DFT results

compound & system & functional & remark & result \\
\hline
bare TiC(100) & reaction Ru(EtCp)2 → Ru(EtCp)* + EtCp* (Ru(EtCp)2 = bis(ethylcyclopentadienyl)ruthenium), 1.21 nm² cell & r2SCAN+rVV10 & this method missed its lab check on barriers; a structure isn't fully relaxed; crowded by its periodic images & reaction barrier from the adsorbed state 2.20 eV; transition-state level, with the zero of energy at the separated reactants 1.21 eV \\
amorphous Si3N4 with 4.3 NH2 and 4.3 NH per nm² & bis(ethylcyclopentadienyl)ruthenium adsorbed on a full inhibitor layer of (3-aminopropyl)triethoxysilane (bound by APTES → SiC9H22NO3* + H*; 1.7 per nm²), 1.16 nm² cell, gas at 10 Pa & transition-state theory on r2SCAN+rVV10 & not checked against measurements; one patch of a glass that a learned potential made; the reference layer relaxed to a lower form; the slab has a lower form; with estimated vibrations & log10 θ$_{eq}$ of the intact molecule at 250 °C, neglecting reactions -6.4 \\
amorphous Al$_2$O$_3$ with 7.2 OH per 100 Å² of surface & reaction MoCl5 → MoCl4* + Cl* at a full inhibitor layer of phenylphosphonic acid (bound by PhPO3H2 + OH* → PC6H6O3* + H2O; 3.6 per nm²), A = 1.11 nm², P = 10 Pa & transition-state theory on HSE06-D3(BJ)//r2SCAN+rVV10 & not checked against measurements; a higher saddle may lie on the way; an unconfirmed saddle; one patch of a glass that a learned potential made; the product can fall back, so it assumes a further step that takes 1 s; the slab has a lower form; with estimated vibrations & log10 of the net turnover frequency in s⁻¹ at 250 °C, neglecting competing reactions -22.4; log10 of the net turnover frequency in s⁻¹ at 400 °C, neglecting competing reactions -20.5; log10 of the net turnover frequency in s⁻¹ at 550 °C, neglecting competing reactions -19.2 \\
amorphous SiO$_2$ with 4.1 OH per 100 Å² of surface & reaction O-H* + MoO2Cl2 → O-MoO2Cl* + HCl at a full inhibitor layer of (dimethylamino)dimethyl(octyl)silane (bound by SiMe2(nOct)(NMe2) + H* → SiC10H23* + C2H7N; 2.8 per nm²), less one molecule per cell,, A = 1.45 nm², P = 10 Pa & transition-state theory on ωB97M-V//r2SCAN+rVV10 & not checked against measurements; one patch of a glass that a learned potential made; the reference layer relaxed to a lower form; the slab has a lower form; with estimated vibrations & Arrhenius activation energy of the reaction from the adsorbed state at 400 °C 1.06 eV; lg(k/s⁻¹) for the reaction starting from the adsorbed state, 400 °C 5.3; log k$_b$ (base 10, backward reaction, s⁻¹) at 400 °C 11.2; log10 of the reaction probability at 400 °C -7.9 \\
Ru(0001) (clean surface) & reaction RuO4 → RuO4* (between the inhibitors) at a full inhibitor layer of 1-octanethiol (bound by OctSH → C8H17S* + ½ H2; 5.7 per nm²), 1.57 nm² supercell & optB88-vdW//r2SCAN+rVV10 & not checked against measurements; the adsorbed precursor is ionized, so this holds only at about one per cell; the inhibitors move aside, over an unknown barrier; the top may be a constrained point on the way into the layer & reaction barrier from the adsorbed state 0.91 eV \\
clean (100)-oriented TiN surface & reaction [C6H6N]* + Mo(MeCp)(CO)2(NO) → [C6H6N]Mo(MeCp)(CO)(NO)* + CO (Mo(MeCp)(CO)2(NO) = dicarbonyl(methylcyclopentadienyl)(nitrosyl)molybdenum) at a full inhibitor layer of aniline (bound by aniline → C6H6N* + ½ H2; 4.5 per nm²), less one molecule per cell,, A = 1.78 nm², P = 10 Pa & transition-state theory on optB88-vdW//r2SCAN+rVV10 & not checked against measurements; from a constrained structure, not a true saddle; its electronic state is in doubt; with estimated vibrations & log10 of the net turnover frequency in s⁻¹ at 150 °C, neglecting competing reactions -12.2; log10 of the net turnover frequency in s⁻¹ at 250 °C, neglecting competing reactions -10.5; log10 of the net turnover frequency in s⁻¹ at 350 °C, neglecting competing reactions -9.4 \\
hydroxylated rutile SnO$_2$(110), with 4.7 terminal OH and 4.7 bridging OH per nm² & reaction O-H* + RuCp2 → O-Ru(C5H5)* + CpH (RuCp2 = bis(cyclopentadienyl)ruthenium), 1.29 nm² supercell & HSE06-D3(BJ)//r2SCAN+rVV10 & r2SCAN+rVV10 missed its lab check on barriers; an electron probably moves on adsorption; other bonds change too; sensitive to the slab's thickness & reaction barrier from the adsorbed state 1.87 eV \\
W(110) (clean surface) & MoO2Br2 adsorbed on a full inhibitor layer of bis(dimethylamino)dimethylsilane (bound by SiMe2(NMe2)2 → SiC4H12N* + C2H6N*; 1.3 per nm²), less one molecule per cell,, 1.48 nm² supercell & transition-state theory on r2SCAN+rVV10 & not checked against measurements; with estimated vibrations & molecular desorption activation energy from the local Arrhenius slope at 400 °C 4.51 eV; log10(A$_{des}$ / s⁻¹) for molecular desorption at 400 °C 19.1; log10 of the rate coefficient for molecular desorption in s⁻¹ at 250 °C -24.4; log10 of the rate coefficient for molecular desorption in s⁻¹ at 400 °C -14.7; log10 of the rate coefficient for molecular desorption in s⁻¹ at 550 °C -8.5 \\
H-terminated Co(0001) with one H atom in every fcc hollow & reaction MoCl5 → MoCl4* + Cl*, A = 0.84 nm², P = 10 Pa & transition-state theory on rev-vdW-DF2//r2SCAN+rVV10 & this method missed its lab check on sticking probabilities; a structure isn't fully relaxed; another reaction may be faster; the adsorbed molecule has a nearly broken bond; the saddle may be that of another motion & Arrhenius activation energy of the reaction from the adsorbed state at 250 °C 0.60 eV; lg(k/s⁻¹) for the reaction starting from the adsorbed state, 250 °C 7.6; base-10 logarithm of the per-site forward rate in s⁻¹ at 250 °C, assuming no reverse reaction -2.6 \\
hydroxylated monoclinic ZrO2(-111), with 4.5 bridging OH per nm², carrying the product of O-H* + Ru(PhEt)(Et-chd) → O-Ru(PhEt)(Et-chd·H)* & reaction Ru(PhEt)(Et-chd·H)* + H2 → RuH(PhEt)* + Et-chd·H2, 1.33 nm² supercell & rev-vdW-DF2//r2SCAN+rVV10 & not checked against measurements & E(adsorbed products) − E(separated reactants) -0.22 eV; ΔE, separated reactants → separated products -0.10 eV; product desorption energy 0.12 eV \\
amorphous HfO$_2$ with 6.7 OH per 100 Å² of surface & (cyclopentadienyl)tris(dimethylamido)hafnium adsorbed on a full inhibitor layer of trimethoxy(phenyl)silane (bound by SiPh(OMe)3 + H* → SiC8H11O2* + CH4O; 2.5 per nm²), 1.19 nm² supercell & ωB97M-V//r2SCAN+rVV10 & not checked against measurements; one patch of a glass that a learned potential made & adsorption energy for molecular (undissociated) adsorption, negative if favourable -0.91 eV \\
bare Cu(111) & reaction Ru(chd)(CO)3 → Ru(CO)3* + chd* (Ru(chd)(CO)3 = tricarbonyl(1,3-cyclohexadiene)ruthenium) at a full inhibitor layer of 3-hexyne (bound by hexyne → C6H9* + ½ H2; 2.7 per nm²), less one molecule per cell,, 1.48 nm² cell & r2SCAN+rVV10 & not checked against measurements; the inhibitors move aside, over an unknown barrier; the top may be a constrained point on the way into the layer & transition-state level, with the zero of energy at the separated reactants -0.44 eV; TS energy on the inhibited surface relative to that on the uninhibited surface, each at its best site 0.64 eV \\
amorphous WO3 with 4.1 OH per nm² (a model of tungsten's native oxide) & reaction O-[C5H13O2Si]* + MoO2Cl2 → O-MoO2Cl* + [C5H13O2Si]Cl at a full inhibitor layer of trimethoxy(propyl)silane (bound by Si(nPr)(OMe)3 + H* → SiC5H13O2* + CH4O; 2.0 per nm²), 1.46 nm² cell & rev-vdW-DF2//r2SCAN+rVV10 & not checked against measurements; an unconfirmed saddle; one patch of a glass that a learned potential made & transition-state level, with the zero of energy at the separated reactants 1.17 eV; reaction barrier from the adsorbed state 1.71 eV \\
amorphous Ta$_2$O$_5$ surface of 4.7 OH/nm² carrying the O-MoOF$_3$* product of the MoOF$_4$ step O-H* + MoOF$_4$ → O-MoOF$_3$* + HF & reaction MoOF3* + H2 → MoHF3(OH)*, A = 1.27 nm², P = 10 Pa & transition-state theory on rev-vdW-DF2//r2SCAN+rVV10 & not checked against measurements; one patch of a glass that a learned potential made; the precursor's own reaction is doubtful; the slab has a lower form; with estimated vibrations & lg(k/s⁻¹) for the reaction starting from the adsorbed state, 250 °C -10.4 \\
hydroxylated hexagonal La2O3(0001), with 10.0 OH per nm² & reaction [C6H5N]H* + Hf(NMe2)4 → [C6H5N]Hf(NMe2)3* + HNMe2 (Hf(NMe2)4 = tetrakis(dimethylamido)hafnium) at a full inhibitor layer of aniline (bound by aniline + OH* → C6H6N* + H2O; 3.3 per nm²), less one molecule per cell,, 1.20 nm² cell & r2SCAN+rVV10 & not checked against measurements; the slab has a lower form; the surface has many forms, and lower ones may exist & transition-state level, with the zero of energy at the separated reactants 0.28 eV; reaction barrier from the adsorbed state 1.20 eV; E(adsorbed products) − E(separated reactants) -0.11 eV; ΔE, separated reactants → separated products -0.11 eV \\
amorphous TiO$_2$ with 4.1 OH per 100 Å² of surface & reaction Ru(acac)2(CO)2 → Ru(acac)(CO)2* + acac* (Ru(acac)2(CO)2 = bis(acetylacetonato)dicarbonylruthenium), A = 1.46 nm², P = 10 Pa & transition-state theory on optB88-vdW//r2SCAN+rVV10 & r2SCAN+rVV10 missed its lab check on sticking probabilities; a lower, reacted state exists; one patch of a glass that a learned potential made; the saddle may be that of another motion & Arrhenius activation energy of the reaction from the adsorbed state at 250 °C 0.62 eV; lg(k/s⁻¹) for the reaction starting from the adsorbed state, 250 °C 7.2; log k$_b$ (base 10, backward reaction, s⁻¹) at 250 °C 10.9; base-10 logarithm of the per-site forward rate in s⁻¹ at 250 °C, assuming no reverse reaction 3.7 \\